At the DFT-r2SCAN level, RbLiCl2 in P3121 shows a net magnetic moment μ of 0.00 μB/atom.
According to r2SCAN+rVV10, MgSnSb2 in P-4m2 has a cell volume per atom of 34.2 Å3/atom.
At the r2SCAN+rVV10 level, AuSiNS in Pbca shows a theoretical energy band gap of 0.69 eV.
According to DFT-r2SCAN, SrCuScF6 in P-62m has a net magnetic moment μ of 0.00 μB/atom.